{"formula": "Sr5O4", "sg": "I4/m", "case": "(001) surface, 10.4 Å film", "xc": "LDA", "remark": "doubtful: it includes the strain energy of another functional's geometry", "specific surface energy [J m⁻²]": 0.5}
{"formula": "CdPb2Te3(001)", "sg": "Immm", "case": "thickness t = 19.9 Å", "xc": "r2SCAN+rVV10", "electron affinity χ [eV]": 4.2}
{"formula": "Tl2Li3Br5(010)", "sg": "C2/m", "case": "thickness t = 8.3 Å", "xc": "LDA", "ionization potential (IP) [eV]": 6.3}
{"formula": "Zn7CdSeTe7", "sg": "Pm", "case": "neutral point defect V_Te (site 1 of 7), 32-atom host supercell", "xc": "PBEsol", "computed maximum bandgap in the neighbourhood of the Fermi energy [eV]": 0.455, "computed energy of the lowest unoccupied state relative to the highest occupied state [eV]": 0.455}
{"formula": "Co12WNb2Ta", "sg": "P3m1", "case": "point defect Hf_Nb (site 1 of 2), on 1 of 6 sublattice sites", "xc": "r2SCAN+SOC", "average DOS within approximately ±0.4 eV of the Fermi level [states/eV per atom]": 0.859}
{"formula": "Zn4PdPt3Ba2", "sg": "P-4m2", "case": "neutral point defect Zn_Pt (4-fold site), 30-atom host supercell", "xc": "vdW-DF-cx", "average DOS within approximately ±0.4 eV of the Fermi level [states/eV per atom]": 0.367}
{"formula": "CoFe2Ge(110)", "sg": "F-43m", "case": "thickness t = 4.0 Å", "xc": "r2SCAN+rVV10", "net spin moment [μB per atom]": 1.9}
{"formula": "WC-type tantalum nitride", "case": "point defect Cl_N, on 1 of 18 sublattice sites", "xc": "TM", "average DOS within approximately ±0.4 eV of the Fermi level [states/eV per atom]": 0.161}
{"formula": "Ga4Ni3Sr3", "sg": "R3m", "xc": "PBEsol", "remark": "without LO-TO splitting", "highest Γ-point phonon frequency [1/cm]": 289}
{"formula": "Zn2Ni3Ba", "sg": "P6/mmm", "case": "neutral point defect V_Ba, vs. pure elements, 36 atoms/cell", "xc": "LDA", "remark": "doubtful: it includes the strain energy of another functional's geometry", "formation enthalpy [eV]": 2.8}
{"formula": "Al3GaAs4", "sg": "R3m", "experimental value": "Ga0.25Al0.75As (alloy, F-43m): band gap 2.0 eV (300 K, indirect, Schottky barrier photoresponse)", "xc": "r2SCAN", "computed maximum bandgap in the neighbourhood of the Fermi energy [eV]": 1.624, "computed energy of the lowest unoccupied state relative to the highest occupied state [eV]": 1.624}
{"formula": "stannite-type CZTS", "case": "point defect Hg_Cu, on 1 of 8 sublattice sites", "xc": "r2SCAN", "energy of substitution [eV]": 1.6}